First-principles data

V_O–N complex near the a-HfO2/a-SiO2 interface (2.7 Å into the a-HfO2 from interface 1) was studied in r2SCAN (remark: one site in one model; the glass itself may hold the carrier; includes a wider rearrangement of the stack; the same calculation in HSE06 missed its lab check), where its Et − Ev (+3/+1), a-HfO2 equals 0.75 eV. Within TASK, Al on Hf's site near the interface of amorphous HfO2 on amorphous Al2O3 (2.2 Å into the amorphous HfO2 from interface 2, at a site bonded to 6 O) (remark: one site in one model; involves a charge at which the stack's own anions bond to each other; not converged with the cell's size; the same calculation in HSE06 missed its lab check) is found to have an Et − Ev (+1/-1), a-HfO2 of 0.55 eV.